DFT results

With GFN1-xTB (tight binding), we obtain for trigonal C4PbSi3 [P3m1] a softest optical mode frequency at q = 0 (negative if unstable) of 91.45 cm⁻¹.
Calculations on rhombohedral ZnSiO3 (zinc metasilicate) [R3m] with MACE-MPA-0+D3(BJ) (machine-learned potential) yield a softest optical mode frequency at q = 0 (negative if unstable) of 76.98 cm⁻¹.
Calculations on tetragonal NSiW2 [P4/mmm] with PET-OMat-S (machine-learned potential) yield a softest optical mode frequency at q = 0 (negative if unstable) of -318.2 cm⁻¹.
Calculations on L10 NiFe [P4/mmm] with r²SCAN yield a softest optical mode frequency at q = 0 (negative if unstable) of 209.3 cm⁻¹.
Calculations on tetragonal CFe2In2Se [P4mm] with PET-OMat-S (machine-learned potential) yield a softest optical mode frequency at q = 0 (negative if unstable) of 31.03 cm⁻¹.
With GGA-PBE, we obtain for sphalerite zinc(II) selenide (-1% biaxial strain in the (001) plane) a softest optical mode frequency at q = 0 (negative if unstable) of 198.1 cm⁻¹.
Calculations on tetragonal Ti-Ag compound Ti2Ag [I4/mmm] with LDA yield a softest optical mode frequency at q = 0 (negative if unstable) of 132.8 cm⁻¹.
Calculations on tetragonal WAs2 (tungsten diarsenide) [I4/mmm] with MS2 yield a softest optical mode frequency at q = 0 (negative if unstable) of 123.1 cm⁻¹.
With GFN1-xTB (tight binding), we obtain for silicon-II a softest optical mode frequency at q = 0 (negative if unstable) of 132.6 cm⁻¹.
With PET-OMAD-S (machine-learned potential), we obtain for tetragonal ordered PbTe0.5S0.5 [P4/mmm] a softest optical mode frequency at q = 0 (negative if unstable) of -74.85 cm⁻¹.
Calculations on Ga6NP2As3 [P3m1] with MACE-MPA-0 (machine-learned potential) yield a softest optical mode frequency at q = 0 (negative if unstable) of 38.70 cm⁻¹.
With PET-MAD-S 1.6 (machine-learned potential), we obtain for orthorhombic InGaAlSb3 (indium gallium aluminum antimonide) [Imm2] (+0.5% uniaxial strain along [001]) a softest optical mode frequency at q = 0 (negative if unstable) of 46.99 cm⁻¹.
Calculations on hexagonal Ti (titanium) [P6/mmm] (-0.8% biaxial strain in the (11-20) plane) with GFN1-xTB (tight binding) yield a softest optical mode frequency at q = 0 (negative if unstable) of -41.66 cm⁻¹.
With WC, we obtain for rock-salt lutetium bismuthide [Fm-3m] (+1.6% uniaxial strain along [111], other dimensions held) a softest optical mode frequency at q = 0 (negative if unstable) of 116.8 cm⁻¹.
Calculations on trigonal CCdSSi [P3m1] (-1% uniaxial strain along [0001]) with GGA-PBEsol yield a softest optical mode frequency at q = 0 (negative if unstable) of 77.43 cm⁻¹.
With GGA-PBEsol, we obtain for FeSi-type OsSi [P213] a softest optical mode frequency at q = 0 (negative if unstable) of 119.3 cm⁻¹.